Calculated properties

FeIr3Ni2 [Cmmm]
functional: DFT (PBEsol)
near-Fermi-level density of states (DOS, window half-width ≈ 0.2 eV): 1.129 states/eV per atom
spin polarization ratio near the Fermi energy: 0.78 %
G_H: 153.7 GPa
Hill Young's modulus E_H: 393.0 GPa
highest spin moment of any atom: 2.205 Bohr magnetons
Poisson's ratio (Voigt–Reuss–Hill average): 0.278

Co2PtAl5 [I4/mmm]
functional: optPBE-vdW
formation energy from the elements: -0.5 eV per atom

PbCuTiH6 [F-43m]
functional: PET-OMat-S (machine-learned potential)
formation energy from the elements: 0.2 eV per atom

Sn8PdAgNi4 [C2/m]
functional: vdW-DF-cx
near-Fermi-level density of states (DOS, window half-width ≈ 0.4 eV): 0.374 states/eV per atom